AsTaO₄ (space group Cm, monoclinic) by DFT-PBEsol -> E_f -2.10 eV per atom
AlTaO4 (space group Cmmm) by DFT (r2SCAN) -> E_f -3.19 eV per atom